DFT results

Compound  Case  Theory  Remark  Transition level above valence band of amorphous InGaZnO4 (+2/+1) [eV]  Transition level above valence band of amorphous InGaZnO4 (+2/0) [eV]  Transition level above valence band of amorphous InGaZnO4 (+1/0) [eV]
an O vacancy with added NH near the interface of amorphous SiO2 on amorphous InGaZnO4 (model 2)  3.2 Å into the amorphous InGaZnO4 from interface 1  TASK  one site in one model; one charge is only metastable; the glass itself may hold the carrier; the passivant doesn't stay bonded at the defect; includes a wider rearrangement of the stack; the same calculation in HSE06 missed its lab check  -0.15  -0.11  -0.08